Li2BaSrI6 [Amm2] by r2SCAN → net moment 0.00 μB/atom
Mg₂In [P6̄2m] by r2SCAN → net moment 0.00 μB/atom